Calculated properties

| Compound | Case | Theory | Remark | Energy relative to the polar Pca21 phase [meV per formula unit] |
|---|---|---|---|---|
| Ca-doped tetragonal (P42/nmc) Hf$_{0.25}$Zr$_{0.75}$O$_{2}$ with Ca on 3.12% of cation sites and compensating vacancies on 1.56% of O sites | stress-free, Zr$_{24}$Hf$_{7}$CaO$_{63}$ SQS supercell, one configuration | r²SCAN | the same calculation in r2SCAN+rVV10 missed its lab check | 28.4 |
| monoclinic (P21/c) ZrO2 with Ca on 6.25% of the cation sites and Nb on 12.5% of the cation sites | stress-free, one quasi-random Zr26Nb4Ca2O64 cell | HSE06 on r2SCAN+rVV10 geometries | not checked against measurements | -72.8 |
| Y-doped tetragonal (P42/nmc) Hf$_{0.75}$Zr$_{0.25}$O$_{2}$ with Y on 12.5% of cation sites and compensating vacancies on 3.12% of O sites | stress-free, Hf$_{21}$Zr$_{7}$Y$_{4}$O$_{62}$ SQS supercell, one configuration | GGA-PBEsol | the same calculation in r2SCAN+rVV10 missed its lab check | -6.1 |
| tetragonal P42/nmc ZrO$_{2}$ with Sc substituting 3.12% of the cation sites and H substituting 1.56% of the anion sites | stress-free, Zr$_{31}$ScO$_{63}$H SQS supercell, one configuration | LDA | the same calculation in r2SCAN+rVV10 missed its lab check | 9.8 |